compound  symmetry  case  theory  result  observed
TiMoCoAl5  P4/mmm  neutral Ti vacancy, 32-atom cell  LDA  DOS within ~0.4 eV of EF 0.675 states/eV per atom  -
Sn2Ge2TeSe7  -  2D form  PBEsol  enthalpy of formation -0.17 eV per atom  -
intermetallic CoFe  -  (110) thin film, about 10 Å thick, with Ag for the outermost Fe  r2SCAN  DOS within ~0.2 eV of EF 0.544 states/eV per atom; spin polarization P close to the Fermi level -42.48 %; largest atomic spin magnetic moment 3.032 Bohr magnetons  -
indium aluminum phosphide InAl2P3  Imm2  (100) facet, 5.9 Å film  PBEsol  VBM depth below vacuum 5.54 eV  -
o-hafnium(IV) oxide  Pca21  -  SevenNet-0 (machine-learned potential)  enthalpy of formation -3.57 eV per atom  HfO2 (monoclinic, P21/c): formation enthalpy = -1113 kJ/mol, or -3.845 eV/atom (298 K)
intermetallic BaLu2Zr  P-6m2  (11-20) facet, 5.2 Å film  PBE  work function 1.57 eV  -
indium gallium telluride In2GaTe4  P3m1  -  LDA  enthalpy of formation -0.20 eV per atom  -
zinc-blende boron monophosphide  F-43m  (110) facet, 11.3 Å film  r2SCAN+D4  surface energy 2.32 J m-2  -